r2SCAN+rVV10 run on SnAg2Br6 (P-31m) finished: magnetic moment = 0.0 μB per atom
r2SCAN+rVV10 run on MgZr2Br6 (P-3m1) finished: magnetic moment = 0.0 μB per atom
DFT-PBE run on GdKCs2Cl6 (P21/c) finished: magnetic moment = 0.7 μB per atom
r2SCAN+U run on Co3Fe6Ga3O16 (Pm) finished: magnetic moment = 0.3 μB per atom
DFT (r2SCAN) run on Nb2MgO4 (Pnnm) finished: magnetic moment = 0.0 μB per atom
DFT (r2SCAN) run on HgIBr (Cmc21) finished: magnetic moment = 0.0 μB per atom
r2SCAN+rVV10 run on Cu3LiSe3 (I4/mmm) finished: magnetic moment = 0.0 μB per atom
DFT (r2SCAN) run on Li3Tl5Ag2O10 (C2/m) finished: magnetic moment = 0.0 μB per atom
DFT (r2SCAN) run on Na3MnSe4 (I-43m) finished: magnetic moment = 0.0 μB per atom
r2SCAN+rVV10 run on BaCS3 (Pnma) finished: magnetic moment = 0.0 μB per atom
DFT (r2SCAN) run on AuLaSb2 (P4/nmm) finished: magnetic moment = 0.0 μB per atom
DFT (r2SCAN) run on RbFeO2 (rubidium ferrite) (P41212) finished: magnetic moment = 0.0 μB per atom
DFT (r2SCAN) run on Ca2PtN2 (I4/mmm) finished: magnetic moment = 0.0 μB per atom
DFT (r2SCAN) run on Os3Sr2Si3 (P4/nmm) finished: magnetic moment = 0.0 μB per atom
DFT-PBE run on SnGaLi (F-43m) finished: magnetic moment = 0.0 μB per atom
r2SCAN+U+rVV10 run on Ti2CsICl4 (Cmmm) finished: magnetic moment = 0.0 μB per atom
r2SCAN+D4 run on SbICl2 (Pnma) finished: magnetic moment = 0.0 μB per atom
DFT (r2SCAN) run on BeYbO2 (I-42d) finished: magnetic moment = 0.0 μB per atom
r2SCAN+U run on Cr4Rb3F12 (R-3) finished: magnetic moment = 0.8 μB per atom
DFT-PBE run on perovskite sodium magnesium fluoride (Pnma) finished: magnetic moment = 0.0 μB per atom
DFT (r2SCAN) run on Be3NiU2 (P63/mmc) (remark: the magnetic order is undecided) finished: magnetic moment = 0.0 μB per atom
DFT (r2SCAN) run on CoTcReP (I-4) (remark: the magnetic order is undecided) finished: magnetic moment = 0.0 μB per atom
DFT-PBE run on Ga2Hf (I41/amd) finished: magnetic moment = 0.0 μB per atom
DFT-PBE run on PdMgLa (P-62m) finished: magnetic moment = 0.0 μB per atom
r2SCAN+U run on AgFeOF2 (F222) finished: magnetic moment = 0.0 μB per atom
r2SCAN+rVV10 run on AcSeF (P4/nmm) finished: magnetic moment = 0.0 μB per atom
BEEF-vdW run on Sc2Pb (P4/nmm) (remark: the magnetic order is undecided) finished: magnetic moment = 0.0 μB per atom
DFT-PBE run on Ni4Pr3Ge4 (Immm) (remark: 4f moments left out) finished: magnetic moment = 0.0 μB per atom
DFT-PBE run on PtB (platinum monoboride) (P-6m2) finished: magnetic moment = 0.0 μB per atom
DFT (r2SCAN) run on Fe2MgYS4 (Ima2) finished: magnetic moment = 0.0 μB per atom
DFT (r2SCAN) run on KHS (potassium hydrogen sulfide) (P21/m) finished: magnetic moment = 0.0 μB per atom
DFT-PBE run on NiSiSe (Pca21) finished: magnetic moment = 0.0 μB per atom